DFT results

SiO₂ layer on Si(001), Si dangling bond (backed by three Si, a centre of the Pb family) near the interface, 0.9 Å into the Si from interface 1, total charge 0, reaction: Si-F + H2O → Si-OH + HF; HISS + transition-state theory with a kT/h prefactor (remark: one path at one site in one model; the products have a lower arrangement; not checked against measurements); log10 of the backward rate constant in s⁻¹, including ZPE correction, at 125 °C 2.2; log10 of the backward rate constant in s⁻¹, including ZPE correction, at 400 °C 6.8